| Formula | Symmetry | Case | Theory | Computed E_gap [eV] |
|---|---|---|---|---|
| Ba₂LaTaO₆ (barium lanthanum tantalum oxide) | R3̄ | at 8 GPa | PBE0@PBE | 6.14 |
| γ-Ge3N4 | Fd-3m | +2% uniaxial strain along [110], other dimensions held | PBE+D3 | 1.49 |